HSE12s run on InAl3Ga2N6 (Cm) finished: computed band gap = 3.93 eV
DFT (PBEsol) run on tetragonal TaGeP (P4/nmm, #129) finished: density of states within about 0.2 eV of the Fermi level = 0.233 states/eV per atom, shear modulus (Hill average) = 109.4 GPa, Young's modulus (Hill average) = 271.6 GPa, elastic constant C11 = 299.7 GPa, elastic constant C12 = 115.2 GPa, elastic constant C13 = 84.61 GPa
DFT (PBEsol) run on monoclinic TlSbF6 (C2/m, #12) finished: formation energy = -2.24 eV per atom
DFT (PBEsol) run on monoclinic TiGe3O8 (P2/m, #10) finished: lowest optical phonon at the zone centre (negative if imaginary) = 95.16 cm⁻¹, mean lattice thermal conductivity at 300 K = 20.74 W/(m K), mean lattice thermal conductivity at 300 K with a single isotope of each element = 21.26 W/(m K)
r2SCAN+rVV10 run on Ge3Te4 (R-3m) (remark: doubtful) finished: density of states within about 0.2 eV of the Fermi level = 0.481 states/eV per atom
DFT-LDA run on cubic Pd3Al (Pm-3m, #221), same cell size and shape as Pd3In finished: lowest optical phonon at the zone centre (negative if imaginary) = 101.5 cm⁻¹
PET-OMat-S (machine-learned potential) run on AgF (P63/mmc), -2.4% biaxial strain in the (0001) plane finished: energy relative to the unstrained cell = 1.771 meV/atom, mean in-plane stress, positive in tension = -0.825 GPa
r2SCAN+D3(BJ) run on Al2Te5 (Cmc21) finished: volume = 32.9 Å³ per atom
MACE-MPA-0 (machine-learned potential) run on orthorhombic TiNbSi4C6 (Pmm2, #25) finished: volume = 11.5 Å³ per atom
DFT (PBEsol) run on trigonal AuB (P-3m1, #164) (remark: without LO-TO splitting) finished: highest zone-center phonon frequency = 697 cm⁻¹
SevenNet-l3i5 (machine-learned potential) run on trigonal CaMn2P2 (P-3m1, #164), +1.5% [0001] uniaxial strain (remark: without LO-TO splitting) finished: highest zone-center phonon frequency = 355 cm⁻¹
HISS run on cubic TaCr2Mn (F-43m, #216) finished: volume = 12.6 Å³ per atom
r2SCAN meta-GGA run on trigonal PbBe7S5Se3 (P3m1, #156) finished: formation energy = -0.95 eV per atom
r2SCAN+rVV10 run on Cd2Hg3S3Se2 (Imm2) finished: formation energy = -0.45 eV per atom
HSE06 hybrid DFT run on orthorhombic Ni2AgIn3 (Cmmm, #65) (remark: doubtful: it includes the strain energy of another functional's geometry) finished: formation energy = -0.15 eV per atom
AM05 run on TaNbPd (P4/nmm) finished: volume = 16.5 Å³ per atom